We ran r2SCAN meta-GGA on the (110) surface of Bi2Pt2O7 in Fd-3m (ending in 2 O over BiPt, from the bulk band edges) and found that its EA is 4.2 eV. When a (001)-oriented emplectite CuBiS2 surface (terminated by S over Cu) is calculated with r2SCAN+rVV10, the out-of-plane displacement of outer sulfur atoms (positive away from the slab centre) is 0.14 Å.